Calculations on Mo(N(CH3)2)4(NH3)* ⟶ Mo(N(CH3)2)4* + NH3* at the Mo/N-terminated β-phase Mo2N(001) surface with RPBE//rev-vdW-DF2 (remark: the barrier may be far too high, as the path may not begin at the reactant's lowest pose; no saddle, as the path falls straight to the products; further bonds break past the saddle) yield an energy of the proposed path's top above the adsorbed reactant of 0.42 eV.